Simulation summary

crystal	space group	case	theory	result
MgSn2	C2/m	(100) surface, 9.5 Å film	r2SCAN	nearest-neighbor distance averaged over all atoms 3.034 Å; height difference between the highest and lowest nuclei in the film 8.936 Å; shortest interatomic distance 2.887 Å
monoclinic Cu8Li3Zn3	C2/m	-	HSE06	calculated bandgap 0.00 eV